Calculated properties

* trigonal CuScSe2 [P3m1]: HSEsol E_form -1.34 eV/atom
* tetragonal MgMn4ZnAs4 [I-42m]: DFT (r2SCAN) E_form -0.44 eV/atom
* hexagonal KHf2O3F3 [P-6]: DFT (r2SCAN) E_form -3.51 eV/atom
* monoclinic CuVF5 [C2/c]: r²SCAN+U E_form -2.60 eV/atom
* tetragonal RbMnCrSe2 [I-4m2]: hybrid DFT (HSE06) E_form -1.06 eV/atom
* double perovskite Ca2FeWO6: r²SCAN+U E_form -2.68 eV/atom
* hexagonal RbScI3 [P6_3/mmc]: r²SCAN+rVV10 E_form -1.46 eV/atom
* GeTa3Se6 [P6322], no spin: DFT (r2SCAN) E_form -0.75 eV/atom